1. removal of a neutral PF<sub>3</sub> fragment from Ru(CO)(PF<sub>3</sub>)⁺ in vacuum to leave Ru(CO)⁺: ωB97M-V//ωB97X-D3(BJ) (remark: not checked against measurements; unsure, as CCSD(T) disagrees) energy of dissociation at 0 K 1.75 eV
2. the gas-phase dissociation BMe3(OH2)⁺ → BMe3⁺ + H2O: ωB97M-V//ωB97X-D3(BJ) (remark: not checked against measurements) energy of dissociation at 0 K 1.18 eV
3. the gas-phase dissociation CF3CH=CHF⁻ → CF3CCHF + H⁻, parent molecule: (E)-1,3,3,3-tetrafluoropropene: ωB97M-V//ωB97X-D3(BJ) (remark: not checked against measurements; the ion is at best metastable) energy of dissociation at 0 K 3.89 eV
4. the gas-phase dissociation SI2⁺ → SI + I⁺: ωB97M-V//ωB97X-D3(BJ) (remark: not checked against measurements) energy of dissociation at 0 K 3.10 eV